Compound & Symmetry & System & Theory & Minimum static SCPH frequency in the superlattice at 300 K with a PBEsol-corrected potential [1/cm] & Static ω$_{min}$ of the cell-doubling modes (SCPH, 300 K, PBEsol-corrected potential) [1/cm] & Lowest optical phonon frequency at Γ in the static limit at 300 K from SCPH with a PBEsol-corrected interatomic potential [1/cm] & 300 K anharmonicity metric σ computed by SCPH with a machine-learned force field corrected to PBEsol & V$_{atom}$ (300 K, SCPH, PBEsol-corrected machine-learned force field) [Å³/atom] & SCPH phonon free energy at 300 K using a machine-learned potential corrected to PBEsol [meV/atom] \\
\hline
intermetallic Ti$_{2}$CuAl$_{5}$ & P4/mmm, No. 123 & temperature: 300 & self-consistent phonons (a learned potential corrected by PBEsol, on DFT's structure as the potential relaxed it when warm) & 84 & 84 & 138 & 0.19 & 15.02 & 14.0 \\